First-principles data

Within DFT (LDA), cubic AlY (space group Pm-3m, #221) (remark: doubtful: it includes the strain energy of another functional's geometry) is found to have a formation enthalpy of -0.45 eV per atom.
The (10-10) surface of trigonal Y3PTe2 (space group P-3m1, #164) (thickness t = 14.3 Å) was studied in hybrid DFT (HSE06), where its near-Fermi-level density of states (DOS, window half-width ≈ 0.2 eV) equals 0.370 states/eV per atom.
tetragonal MgScIrPt (space group P4mm, #99) was studied in rev-vdW-DF2, where its near-Fermi-level density of states (DOS, window half-width ≈ 0.4 eV) equals 0.267 states/eV per atom.
Within DFT-PBEsol, a (010) slab of IrAsTe (thickness ~12 Å, S replacing the outermost Te atoms) is found to have an average nearest-neighbour interatomic distance of 2.445 angstrom, a thickness t measured between outermost atomic centres of 10.04 angstrom and a distance from a substituent to the closest unsubstituted atom of the slab of 2.389 angstrom.
Within DFT (r2SCAN), the (001) surface of monoclinic Mg3ZnAl (space group C2/m, #12) (thickness t = 8.3 Å) is found to have an average nearest-neighbour interatomic distance of 2.770 angstrom, a vertical distance between the film's topmost and bottommost nuclei of 6.996 angstrom and a shortest interatomic contact of 2.686 angstrom.
Within hybrid DFT (HSE06), the (110) surface of tetragonal MnCo4 (space group I4/m, #87) (thickness t = 7.7 Å) is found to have a calculated band-gap energy of 0.00 eV.
Within DFT (r2SCAN), the (100) surface of tetragonal TiNiCu2 (space group P4/nmm, #129) (thickness t = 9.2 Å) is found to have an E_surf of 2.33 J/m2.
Within HSE06+D3, a two-dimensional (2D) nanosheet of monoclinic LuInI6 (space group C2, #5) (2 monolayers) is found to have an electron affinity χ of 4.38 eV.
The (001) surface of triclinic Sr7Ca3 (space group P-1, #2) (thickness t = 10.2 Å) was studied in r2SCAN+D3(BJ), where its E_surf equals 0.54 J/m2.
The (101) surface of tetragonal SnGe4 (space group I4_1/a, #88) (9.9 Å thick hydrogen-passivated film) was studied in DFT (LDA), where its electron affinity χ equals 3.45 eV.
NaLi2Nb3Rh3In3 (space group Imm2) was studied in hybrid DFT (HSE06), where its V/N equals 16.0 A^3/atom.
Within N12, Pb_Ga (site 1 of 3) in orthorhombic Sr2NiZn3Ga4 (space group C222, #21) (on 1 of 12 sublattice sites) (remark: doubtful: it includes the strain energy of another functional's geometry) is found to have a ΔE_sub of 0.65 eV.
orthorhombic ScTiN (space group Pnma, #62) was studied in optB86b-vdW, where its near-Fermi-level density of states (DOS, window half-width ≈ 0.4 eV) equals 0.816 states/eV per atom.
Ta_Ti in rhombohedral SnB2TiO6 (space group R-3, #148) (on 1 of 4 sublattice sites) was studied in TM, where its calculated HOMO-LUMO energy gap ΔEHL equals 0.036 eV.
Within mBEEF, the (110) surface of tetragonal Hf2FeIn (space group P4/mmm, #123) (thickness t = 4.3 Å) is found to have a work function Φ of 4.10 eV.
Within r2SCAN+SOC, monoclinic Ti3NbCo8 (space group Cm, #8) is found to have a near-Fermi-level density of states (DOS, window half-width ≈ 0.4 eV) of 1.337 states/eV per atom.